Calculated properties

Compound	Space group	Method	Volume [Å³/atom]
tetragonal Pd2CaGeSi	I4mm	DFT (r2SCAN)	18.0
hexagonal ZnPdZr	P63/mmc	DFT (r2SCAN)	16.6
Hf2CoRh	P4/mmm	DFT (r2SCAN)	16.6
monoclinic SnPtSb	P21/c	DFT (r2SCAN)	23.5
monoclinic NpRb3F6	P21/c	r2SCAN+U	22.1
Na2Np2HfS6	C2/m	DFT (r2SCAN)	24.8
rhombohedral PdCu3Rb2F12	R-3m	r2SCAN+U	15.5
Na3Sr3Sb2P	P-62m	r2SCAN+rVV10	29.5